rev-vdW-DF2 run on MgCd2Ir2Ag (I4mm) (remark: doubtful: it includes the strain energy of another functional's geometry) finished: energy of mixing ΔE_mix (reference states: Mg3Ir2Ag and Cd3Ir2Ag, both in space group P4/mmm) = -2.163 meV per atom